Computed values

| Formula | System | Functional | Remark | Trap energy ET − EV for the 0/-1 transition, with respect to the a-InGaZnO4 valence band [eV] |
|---|---|---|---|---|
| (Al_Ga + F) near the a-SiO2/a-InGaZnO4 interface (model 2) | within non-crystalline InGaZnO4, 6.4 Å from interface no. 1 | TASK | one site in one model; a metastable level in HSE06; the glass itself may hold the carrier; the passivant doesn't stay bonded at the defect; the same calculation in HSE06 missed its lab check | 0.01 |